Simulation summary

Within ωB97M-V/SMD//B3LYP-D4 with 12 explicit outer waters, [Ge(HO₂)₂(OH)₃]- (solvent: water) (trigonal bipyramidal, singlet, ligand bound by 2 O, protonated at O ×2; ligand, in any protonation state: peroxide) is found to have a net intrinsic atomic orbital charge of the outer-sphere water molecules of -0.10 e.

[Co(SO₄)₂(H₂O)₄]2− in water (octahedral, quartet, ligand bound by 2 sulfuryl O; ligand, in any protonation state: sulfate) was studied in ωB97M-V/SMD//B3LYP-D4 with 12 explicit outer waters, where its net intrinsic atomic orbital charge of the outer-sphere water molecules equals -0.25 e.

Within ωB97M-V/SMD//B3LYP-D4 with 12 explicit outer waters, [Co(NH₃)(H₂O)₅]³⁺(aq) (octahedral, singlet) is found to have a net intrinsic atomic orbital charge of the outer-sphere water molecules of 0.88 e.

Within ωB97M-V/SMD//B3LYP-D4 with 12 explicit outer waters, [Zr(O₂)₂(H₂O)₄] in water (dodecahedral, singlet, ligand bound by 4 O; ligand, in any protonation state: peroxide) is found to have a net intrinsic atomic orbital charge of the outer-sphere water molecules of 0.10 e.

Within ωB97M-V/SMD//B3LYP-D4 with 12 explicit outer waters, aqueous [Ti(H2NSO3)(OH)3(H2O)2] (octahedral, singlet, ligand bound by 1 amide N; ligand, in any protonation state: sulfamate) is found to have a net intrinsic atomic orbital charge of the outer-sphere water molecules of 0.19 e.

Within ωB97M-V/SMD//B3LYP-D4 with 12 explicit outer waters, aqueous [SiO2(C6H4NO2)(OH)]²⁻ (tetrahedral, singlet, ligand bound by 1 ring N; ligand, in any protonation state: picolinate) is found to have a net intrinsic atomic orbital charge of the outer-sphere water molecules of -0.75 e.

Within ωB97M-V/SMD//B3LYP-D4 with 12 explicit outer waters, [Fe(C₃H₄N₂)₂(H₂O)₄]³⁺(aq) (octahedral, sextet, ligand bound by 2 ring N, protonated at ring N ×2; ligand, in any protonation state: pyrazole) is found to have a net intrinsic atomic orbital charge of the outer-sphere water molecules of 0.76 e.

Within ωB97M-V/SMD//B3LYP-D4 with 12 explicit outer waters, [Sc(HO₂)₃(H₂O)₃] in water (dodecahedral, singlet, ligand bound by 3 O and 2 OH, protonated at O and coordinated O ×2; ligand, in any protonation state: peroxide) is found to have a net intrinsic atomic orbital charge of the outer-sphere water molecules of 0.13 e.